{"compound": "Rh5Zn", "space_group": "P4/mmm", "method": "SevenNet-0 (machine-learned potential)", "elastic constant C44 [GPa]": 59.92, "Poisson's ratio (Hill average)": 0.387, "longitudinal speed of sound in a polycrystal [km/s]": 4.784, "transverse speed of sound in a polycrystal [km/s]": 2.056, "elastic Debye temperature [K]": 284.9}
{"compound": "Mg2Zn5STe6", "space_group": "R3m", "method": "PET-OMat-S (machine-learned potential)", "elastic constant C44 [GPa]": 14.74, "Poisson's ratio (Hill average)": 0.312, "longitudinal speed of sound in a polycrystal [km/s]": 3.675, "transverse speed of sound in a polycrystal [km/s]": 1.921, "elastic Debye temperature [K]": 207.1}
{"compound": "AgZn2AlS4", "space_group": "I-42m", "method": "PET-MAD-S 1.6+D3(BJ) (machine-learned potential)", "elastic constant C44 [GPa]": 34.83, "Poisson's ratio (Hill average)": 0.345, "longitudinal speed of sound in a polycrystal [km/s]": 5.116, "transverse speed of sound in a polycrystal [km/s]": 2.489, "elastic Debye temperature [K]": 306.4}
{"compound": "TaMnRh2", "space_group": "P4/mmm", "method": "MACE-MPA-0 (machine-learned potential)", "elastic constant C44 [GPa]": 118.7, "Poisson's ratio (Hill average)": 0.302, "longitudinal speed of sound in a polycrystal [km/s]": 5.283, "transverse speed of sound in a polycrystal [km/s]": 2.811, "elastic Debye temperature [K]": 381.3}
{"compound": "CsGaCdBr6", "space_group": "P312", "method": "MACE-MPA-0 (machine-learned potential)", "elastic constant C44 [GPa]": 2.62, "Poisson's ratio (Hill average)": 0.333, "longitudinal speed of sound in a polycrystal [km/s]": 2.033, "transverse speed of sound in a polycrystal [km/s]": 1.017, "elastic Debye temperature [K]": 99.44}
{"compound": "K2ThSb2", "space_group": "P-3m1", "method": "PET-OMat-S (machine-learned potential)", "elastic constant C44 [GPa]": 13.37, "Poisson's ratio (Hill average)": 0.225, "longitudinal speed of sound in a polycrystal [km/s]": 2.605, "transverse speed of sound in a polycrystal [km/s]": 1.553, "elastic Debye temperature [K]": 151.0}
{"compound": "LaTi2NiPd", "space_group": "I4mm", "method": "MACE-MPA-0 (machine-learned potential)", "elastic constant C44 [GPa]": 20.59, "Poisson's ratio (Hill average)": 0.390, "longitudinal speed of sound in a polycrystal [km/s]": 4.206, "transverse speed of sound in a polycrystal [km/s]": 1.788, "elastic Debye temperature [K]": 222.5}
{"compound": "LaZn3Si", "space_group": "I4mm", "method": "PET-OMat-S (machine-learned potential)", "elastic constant C44 [GPa]": 64.53, "Poisson's ratio (Hill average)": 0.223, "longitudinal speed of sound in a polycrystal [km/s]": 4.815, "transverse speed of sound in a polycrystal [km/s]": 2.876, "elastic Debye temperature [K]": 354.4}
{"compound": "ZnTl2SnAs4", "space_group": "I-42m", "method": "DFT-PBEsol", "elastic constant C44 [GPa]": 33.95, "Poisson's ratio (Hill average)": 0.296, "longitudinal speed of sound in a polycrystal [km/s]": 3.577, "transverse speed of sound in a polycrystal [km/s]": 1.926, "elastic Debye temperature [K]": 212.0}
{"compound": "IrPd3", "space_group": "Pm-3m", "method": "DFT-PBEsol", "elastic constant C44 [GPa]": 130.5, "Drude plasma energy (mean over directions) [eV]": 7.790, "resistivity times mean free path, ρλ (mean over directions) [10⁻¹⁶ Ω m²]": 4.495, "Poisson's ratio (Hill average)": 0.326, "longitudinal speed of sound in a polycrystal [km/s]": 5.063, "transverse speed of sound in a polycrystal [km/s]": 2.572}
{"compound": "V4InGeN2", "space_group": "P-6m2", "method": "PET-OMat-S (machine-learned potential)", "elastic constant C44 [GPa]": 107.0, "Poisson's ratio (Hill average)": 0.256, "longitudinal speed of sound in a polycrystal [km/s]": 6.413, "transverse speed of sound in a polycrystal [km/s]": 3.675, "elastic Debye temperature [K]": 522.6}
{"compound": "W2RuAl3", "space_group": "P6_3/mmc", "method": "MACE-MPA-0 (machine-learned potential)", "elastic constant C44 [GPa]": 89.07, "Poisson's ratio (Hill average)": 0.334, "longitudinal speed of sound in a polycrystal [km/s]": 5.714, "transverse speed of sound in a polycrystal [km/s]": 2.854, "elastic Debye temperature [K]": 390.6}
{"compound": "ScNiGe", "space_group": "P6_3mc", "method": "PET-OMat-S (machine-learned potential)", "elastic constant C44 [GPa]": 63.02, "Poisson's ratio (Hill average)": 0.279, "longitudinal speed of sound in a polycrystal [km/s]": 5.543, "transverse speed of sound in a polycrystal [km/s]": 3.068, "elastic Debye temperature [K]": 405.5}
{"compound": "ordered In0.5Ga0.375Al0.125Sb", "space_group": "P-4m2", "method": "PET-OMat-S (machine-learned potential)", "elastic constant C44 [GPa]": 28.64, "Poisson's ratio (Hill average)": 0.273, "Vickers hardness (empirical estimate) [GPa]": 3.228, "longitudinal speed of sound in a polycrystal [km/s]": 3.622, "transverse speed of sound in a polycrystal [km/s]": 2.025, "elastic Debye temperature [K]": 208.7}
{"compound": "ZrMg2Ga", "space_group": "I4/mmm", "method": "DFT-HSE06", "elastic constant C44 [GPa]": 27.47}
{"compound": "Rb3InH6", "space_group": "Fm-3m", "method": "DFT-PBEsol", "elastic constant C44 [GPa]": 0.74, "Poisson's ratio (Hill average)": 0.411}
{"compound": "Li3F2Cl", "space_group": "P-3m1", "method": "PET-MAD-S 1.6 (machine-learned potential)", "elastic constant C44 [GPa]": 30.76, "Poisson's ratio (Hill average)": 0.285, "longitudinal speed of sound in a polycrystal [km/s]": 6.060, "transverse speed of sound in a polycrystal [km/s]": 3.325, "elastic Debye temperature [K]": 498.0}
{"compound": "ordered InP0.25As0.25Sb0.5", "space_group": "R3m", "method": "MACE-MPA-0+D3(BJ) (machine-learned potential)", "elastic constant C44 [GPa]": 15.28, "Poisson's ratio (Hill average)": 0.344, "Vickers hardness (empirical estimate) [GPa]": 2.671, "longitudinal speed of sound in a polycrystal [km/s]": 3.692, "transverse speed of sound in a polycrystal [km/s]": 1.802, "elastic Debye temperature [K]": 192.2}
{"compound": "BaCa2Mg", "space_group": "P4/mmm", "method": "MACE-MPA-0 (machine-learned potential)", "elastic constant C44 [GPa]": 13.36, "Poisson's ratio (Hill average)": 0.255, "longitudinal speed of sound in a polycrystal [km/s]": 3.543, "transverse speed of sound in a polycrystal [km/s]": 2.032, "elastic Debye temperature [K]": 194.3}
{"compound": "RbKNaAs", "space_group": "F-43m", "method": "DFT-PBEsol", "elastic constant C44 [GPa]": 6.24, "longitudinal speed of sound in a polycrystal [km/s]": 2.975}
{"compound": "ordered Ti3In0.5Ga0.5", "space_group": "P-6m2", "method": "MACE-MPA-0 (machine-learned potential)", "elastic constant C44 [GPa]": 51.58, "Poisson's ratio (Hill average)": 0.417, "longitudinal speed of sound in a polycrystal [km/s]": 5.098, "transverse speed of sound in a polycrystal [km/s]": 1.926, "elastic Debye temperature [K]": 251.6}
{"compound": "InB2N2P", "space_group": "I-4m2", "method": "DFT-PBEsol", "elastic constant C44 [GPa]": 127.9, "Poisson's ratio (Hill average)": 0.242, "Vickers hardness (empirical estimate) [GPa]": 17.78, "longitudinal speed of sound in a polycrystal [km/s]": 8.255, "transverse speed of sound in a polycrystal [km/s]": 4.817, "elastic Debye temperature [K]": 722.8}
{"compound": "RbZn4P3", "space_group": "R-3m", "method": "PET-OMat-S+D3(BJ) (machine-learned potential)", "elastic constant C44 [GPa]": 26.42, "Poisson's ratio (Hill average)": 0.264, "longitudinal speed of sound in a polycrystal [km/s]": 4.617, "transverse speed of sound in a polycrystal [km/s]": 2.615, "elastic Debye temperature [K]": 318.1}
{"compound": "VCrW", "space_group": "I4mm", "method": "SevenNet-l3i5 (machine-learned potential)", "elastic constant C44 [GPa]": 44.87, "Poisson's ratio (Hill average)": 0.401, "longitudinal speed of sound in a polycrystal [km/s]": 4.965, "transverse speed of sound in a polycrystal [km/s]": 2.016, "elastic Debye temperature [K]": 284.6}